(110) rock-salt TiN surface [Fm-3m], d_slab = 6.0 Å by rev-vdW-DF2 → work function 3.57 eV [experiment: TiN (Fm-3m): work function 3.75 eV]
(001) NaCl-type HoBi surface, d_slab = 6.3 Å by WC → density of states within about 0.2 eV of the Fermi level 8.977 states/eV per atom, spin polarisation near the Fermi level -95.82 %, largest spin moment on one atom 3.608 μB
SnC [P63mc], neutral Sn-on-C antisite (site 1 of 3), 36-atom cell, Sn-rich by PBE+D3(BJ) (remark: doubtful: it includes the strain energy of another functional's geometry) → formation energy 4.50 eV
(110) B2 MgAg surface, d_slab = 13.9 Å by r2SCAN → density of states within about 0.2 eV of the Fermi level 0.343 states/eV per atom
sodium chromium selenide NaCrSe2 [R-3m], (11-20) facet, d_slab = 3.8 Å by LDA → largest spin moment on one atom 3.003 μB
scandium aluminum antimonide ScAlSb2 [R3m], calcium dopant on a scandium site, 1 in every 7 substituted by PBE (remark: doubtful) → net spin moment of the cell 0.499 μB, largest spin moment on one atom 0.032 μB
calcium nitride CaN2 [I4/mmm], phosphorus dopant on a nitrogen site, 1 in every 16 substituted by r2SCAN → lattice constant a 3.625 Å, lattice constant c 6.087 Å, mean distance from the doped site to its nearest neighbour 1.594 Å, change in volume per atom 4.741 %
tungsten molybdenum sulfide WMo3S8 [Pmm2], neutral sulfur vacancy (site 2 of 4), 24-atom supercell by PBE+D3(BJ) → mean outward shift of the defect site's first shell of neighbours -0.026 Å, largest shift of a host atom 0.039 Å
BiSbSe2Te, 2D slab by PBE+D3 → electron affinity 4.81 eV
(100) Na4MgTe2Cl2 surface [I4/mmm], d_slab = 8.8 Å by LDA (remark: doubtful: it includes the strain energy of another functional's geometry) → surface energy 0.26 J/m²
tungsten molybdenum indium arsenide WMoIn2As2 [C2/m], (100) facet, d_slab = 4.7 Å by PBEsol → mean distance to the nearest neighbour 2.734 Å, distance between the film's outermost nuclei 3.250 Å, shortest distance between two atoms 2.668 Å
(010) MgGeAs2 surface [Pna2_1], d_slab = 12.6 Å by PBEsol → ionization potential 5.20 eV
Cd2TeSe [P-4m2] by bond-order (force field) → volume 30.6 Å³ per atom
Pd2GeSi [Pm] by PBE (remark: doubtful: it includes the strain energy of another functional's geometry) → formation energy -0.48 eV per atom
(100) TiSi2-type TiGe2 surface, d_slab = 3.7 Å by r2SCAN → surface energy 1.44 J/m²
strontium tin phosphide SrSnP [P4/nmm], (100) facet, d_slab = 6.5 Å by r2SCAN → work function 3.34 eV